Computed values

Calculations on the transition state of the gas-phase protolysis TaCp(CO)4 + HCl → TaCl(CO)4 + CpH (singlet path) with ωB97X-D3(BJ) yield a r_Ta–C (breaking bond) of 2.37 Å, a bond order (Mayer) of the Ta–C bond undergoing cleavage of 1.73, a r_H–Cl (breaking bond) of 1.91 Å, a bond order (Mayer) of the H–Cl bond undergoing cleavage of 0.28, a distance between the Ta and Cl atoms of the bond being made of 3.39 Å and a MBO of the forming Ta–Cl bond of 0.26. Calculations on the transition state of the gas-phase protolysis TaCp(CO)4 + PH3 → Ta(PH2)(CO)4 + CpH (singlet path) with ωB97X-D3(BJ) yield a r_Ta–C (breaking bond) of 2.57 Å, a bond order (Mayer) of the Ta–C bond undergoing cleavage of 0.89, a r_H–P (breaking bond) of 1.74 Å, a bond order (Mayer) of the H–P bond undergoing cleavage of 0.43, a distance between the Ta and P atoms of the bond being made of 2.60 Å and a MBO of the forming Ta–P bond of 0.74.